Simulation summary

Crystal & Symmetry & Case & Functional & Remark & Result \\
\hline
Mg4InNbO8 & F-43m & - & GGA-PBEsol & without LO-TO splitting & highest-frequency Γ mode without LO–TO splitting 784 cm-1 \\
spinel GeSi2N4 & - & at a pressure of 7.5 GPa & DD-r2SCANH & - & computed band gap 5.4 eV \\